Computed values

r²SCAN run on CaPtSi (space group Pnma), (100) surface, ending in half a plane of Ca over half a plane of Ca and Si finished: surface energy = 1.20 J/m2